Simulation summary

formula & case & method & remark & mean static electronic polarizability volume α′ [Å3] \\
\hline
gaseous MoH2F & name: fluorodihydridomolybdenum & ωB97M-V without VV10//ωB97X-D3(BJ) & not checked against measurements & 6.89 \\
gaseous WCl2(NH2) & name: amidodichlorotungsten & ωB97M-V without VV10//ωB97X-D3(BJ) & not checked against measurements & 11.9 \\
gaseous InMe2(OSiMe3) & name: dimethyl(trimethylsiloxo)indium & ωB97M-V without VV10//ωB97X-D3(BJ) & not checked against measurements & 18.9 \\
gaseous Ir(MeCp)(CO)2 & name: dicarbonyl(methylcyclopentadienyl)iridium & ωB97M-V without VV10//ωB97X-D3(BJ) & not checked against measurements & 19.2 \\
gaseous GaMeBr2 & name: dibromo(methyl)gallium & ωB97M-V without VV10//ωB97X-D3(BJ) & not checked against measurements & 12.7 \\
gaseous Rh(PF3) & name: (trifluorophosphine)rhodium & ωB97M-V without VV10//ωB97X-D3(BJ) & not checked against measurements & 8.91 \\
gaseous SbO2Br & name: bromodioxoantimony & ωB97M-V without VV10//ωB97X-D3(BJ) & not checked against measurements & 9.90 \\
gaseous Nb(NtBu)Cl3 & name: (tert-butylimido)trichloroniobium & ωB97M-V without VV10//ωB97X-D3(BJ) & not checked against measurements & 21.3 \\
gaseous GaCl(NH2)2 & name: diamidochlorogallium & ωB97M-V without VV10//ωB97X-D3(BJ) & not checked against measurements & 8.85 \\
gaseous Mo(C2H4)(CO) & name: carbonyl(ethylene)molybdenum & ωB97M-V without VV10//ωB97X-D3(BJ) & not checked against measurements; a ground state's spin is unsure & 16.2 \\
gaseous Mo(O)EtCl & name: chloro(ethyl)oxomolybdenum & ωB97M-V without VV10//ωB97X-D3(BJ) & not checked against measurements; a ground state's spin is unsure & 12.2 \\
gaseous SnBrI2 & name: bromodiiodotin & ωB97M-V without VV10//ωB97X-D3(BJ) & not checked against measurements & 21.1 \\
gaseous SeMe2 & name: dimethylselenium & ωB97M-V without VV10//ωB97X-D3(BJ) & not checked against measurements & 8.41 \\
gaseous ZrF3(OH) & name: trifluoro(hydroxo)zirconium & ωB97M-V without VV10//ωB97X-D3(BJ) & not checked against measurements & 5.96 \\
gaseous Ru(EtCp)Me(CO) & name: carbonyl(ethylcyclopentadienyl)(methyl)ruthenium & ωB97M-V without VV10//ωB97X-D3(BJ) & not checked against measurements & 20.8 \\
gaseous InMe(NH2)2 & name: diamido(methyl)indium & ωB97M-V without VV10//ωB97X-D3(BJ) & not checked against measurements & 10.2 \\
gaseous BCl3(NHMe2) & name: trichloro(dimethylamine)boron & ωB97M-V without VV10//ωB97X-D3(BJ) & not checked against measurements & 13.5 \\
gaseous HfCl(OMe)2 & name: chlorodimethoxohafnium & ωB97M-V without VV10//ωB97X-D3(BJ) & not checked against measurements & 14.8 \\
gaseous Si(iPr)4 & name: tetraisopropylsilane & ωB97M-V without VV10//ωB97X-D3(BJ) & not checked against measurements & 25.6 \\
gaseous Al(OAc) & name: (acetato)aluminium & ωB97M-V without VV10//ωB97X-D3(BJ) & not checked against measurements & 10.3 \\
gaseous Mo(NtBu)2(NH2) & name: amidobis(tert-butylimido)molybdenum & ωB97M-V without VV10//ωB97X-D3(BJ) & not checked against measurements & 26.3 \\
gaseous Nb(NtBu)F & name: (tert-butylimido)fluoroniobium & ωB97M-V without VV10//ωB97X-D3(BJ) & not checked against measurements & 18.3 \\
gaseous Ru(CO)4(SMe2) & name: tetracarbonyl(dimethyl sulfide)ruthenium & ωB97M-V without VV10//ωB97X-D3(BJ) & not checked against measurements & 21.5 \\
gaseous IrBr(CO)2 & name: bromodicarbonyliridium & ωB97M-V without VV10//ωB97X-D3(BJ) & not checked against measurements & 13.3 \\